DFT-HSE06 gives NbTiLa₂Ge₂ in No. 115 a DOS near EF (about ±0.2 eV) of 0.588 states/eV per atom, a G_Hill of 31.97 GPa, a Hill Young's modulus EH of 79.91 GPa, a stiffness matrix element C11 of 117.2 GPa, a stiffness matrix element C12 of 71.62 GPa and a stiffness matrix element C13 of 27.29 GPa.
mBEEF predicts that Ga₂Rh₃Y in No. 191 (remark: doubtful) has a DOS near EF (about ±0.2 eV) of 0.560 states/eV per atom.
PBE0-1/3 gives VNO in No. 109 (keeping the NbNO lattice) a calculated VBM–CBM gap of 2.87 eV.
SevenNet-0 (machine-learned potential) gives GaHgRbF₆ in No. 149 (remark: without LO-TO splitting) an ω_max(Γ) of 464 cm⁻¹.
PET-OMat-S (machine-learned potential) predicts that lanthanum disulphide in No. 12 (remark: without LO-TO splitting) has an ω_max(Γ) of 399 cm⁻¹.
DFT-HSE06 gives InK₂RbCl₄ in No. 10 (remark: without LO-TO splitting) an ω_max(Γ) of 145 cm⁻¹.
DFT-r2SCAN gives AlGaIn₂Sb₄ in No. 160 (remark: without LO-TO splitting) an ω_max(Γ) of 315 cm⁻¹.
DFT-PBEsol gives Pt₂MgSi in No. 139 a mean atomic volume of 14.5 Å3/atom.
r²SCAN+D3(BJ) predicts that AsN₂F₅ in No. 71 has a mean atomic volume of 15.6 Å3/atom.
GW (G0W0@r²SCAN) predicts that MgCd6Se5Te2 in R3m has a calculated minimum direct band gap of 1.058 eV.
RS-DDH gives SnAg₂CaSe₄ in No. 82 a calculated minimum direct band gap of 1.633 eV.
DFT-PBEsol gives LiAu₃Y₄ in No. 123 ((001) in-plane biaxial strain of -2.4%) (remark: without LO-TO splitting) an ω_max(Γ) of 332 cm⁻¹.
HISS+SOC predicts that La₂Zn in No. 15 has a calculated VBM–CBM gap of 0.00 eV.
N12 gives Fe₃Co₂ in No. 12 ((001) in-plane biaxial strain of +1.2%) a mean atomic volume of 11.1 Å3/atom.
DFT-HSE06 gives Rb2LiIrI6 in P-3m1 (at 4 GPa) a mean atomic volume of 31.8 Å3/atom.
GFN1-xTB (tight binding) predicts that ordered In₀.₄Al₀.₆P in No. 119 (under an applied pressure of 2 GPa) has a mean atomic volume of 22.8 Å3/atom.
DFT-PBEsol predicts that Au₆VTa in No. 65 (remark: without LO-TO splitting) has an ω_max(Γ) of 186 cm⁻¹.
PET-OMAD-S (machine-learned potential) gives indium monophosphide a directionally averaged lattice thermal conductivity κL at room temperature of 61.87 W/m·K and a lattice thermal conductivity (κxx + κyy + κzz)/3 at room temperature with one isotope per element of 62.52 W/m·K. As measured, it has a thermal conductivity of 68 W/(m K) (zincblende, 298 K).
DFT-HSE06 predicts that MoGeP in No. 129 has a bulk modulus K of 185 GPa.
DFT-HSE06 predicts that Ca2IrInN in P4/mmm has a DOS near EF (about ±0.4 eV) of 0.396 states/eV per atom.
PET-OMAD-S (machine-learned potential) gives Ge3As4 in P-43m a ΔEf of 0.01 eV per atom.
r²SCAN+SOC gives B1 tantalum(IV) carbide ([110] axis strained uniaxially by +3%) (remark: doubtful) a strain energy of 14.04 meV atom⁻¹.
GLLB-SC predicts that SnCaF₆ in No. 149 has a calculated VBM–CBM gap of 10.30 eV.
DFT-r2SCAN gives SnTaGe2 in Pmc21 a minimum optical phonon frequency ω_min at the Γ point (imaginary modes negative) of 19.17 cm⁻¹.
TM gives SnPbLa₂O₆ in No. 148 an average electron effective mass of 0.94 m₀.
DFT-r2SCAN predicts that HfPb3O8 in Immm has a mean atomic volume of 13.7 Å3/atom.
TASK gives Ag2Al2STeSe2 in C2 an average electron effective mass of 0.21 m₀.
r²SCAN+D4 gives Cs5AgO2Te in P4/mmm a calculated VBM–CBM gap of 1.44 eV.
DFT-r2SCAN gives Hg₃BeTe₃S in No. 160 a calculated VBM–CBM gap of 0.60 eV.
DFT-PBEsol gives Zn₂HgCdTe₂Se₂ in No. 3 (remark: doubtful: the gap is so narrow that the bands may be inverted) an average electron effective mass of 0.03 m₀.
SCAN+rVV10 gives AuPt₅ in No. 65 a calculated VBM–CBM gap of 0.00 eV.
PET-OMat-S (machine-learned potential) predicts that Nb₂Ta₂AsP₃ in No. 8 has a speed of sound (shear waves, polycrystal) of 3.408 km/s and a Debye characteristic temperature from elastic data of 443.7 K.